1. near-interfacial oxygen vacancy in the HfO2/Ge(001) system, 0.4 Å into the amorphous HfO2 from interface 1, the upper (001) face of Ge against HfO2, at a site bonded to 2 Ge + 1 Hf: HSE06 hybrid DFT (remark: one site in one model; the carrier is trapped on other atoms nearby; this method missed its lab check) isotropic HFCC (73Ge) of the atom with the largest spin population, charge state +1 -151.5 MHz